Calculated properties

## Ag [Im-3m]
WC results
remark: doubtful: it includes the strain energy of another functional's geometry
energy relative to hcp: 25.45 meV per atom